r²SCAN run on CoInO4 (P2_1/c, monoclinic), with the lattice vectors of IrInO4 finished: total magnetic moment per atom = 0.33 μB per atom
PBEsol run on CaIr2SiP (I4mm, tetragonal), with the lattice vectors of CaCo2SiP finished: density of states within about 0.2 eV of the Fermi energy = 0.324 states/eV per atom, polarization-averaged intraband plasma energy = 4.628 eV, in-plane Drude plasma frequency = 4.091 eV, bare c-axis plasma frequency ω_p,c = 5.549 eV, ⟨ρλ⟩ (orientational average) = 14.76 10⁻¹⁶ Ω m², product of resistivity and electron mean free path in the ab plane = 17.98 10⁻¹⁶ Ω m²
PBEsol run on Na2CdSnSeS3 (P1, triclinic) finished: directionally averaged hole effective mass (harmonic mean) = 0.607 m_0, G_H = 7.43 GPa, Young's modulus E in the Hill approximation = 20.39 GPa, Γ-point frequency of the computational cell's topmost phonon branch = 338.8 cm-1, enthalpy of mixing ΔH_mix from the I-4 end members Na2CdSnS4 and Na2CdSnSe4 = 0.708 meV atom⁻¹, Poisson's ratio (Voigt–Reuss–Hill average) = 0.371
PBEsol run on Ag2InGaO4 (P-3m1, trigonal) finished: G_H = 36.17 GPa, Young's modulus E in the Hill approximation = 99.72 GPa, elastic modulus C11 = 189.8 GPa, elastic modulus C12 = 85.02 GPa, elastic modulus C13 = 89.85 GPa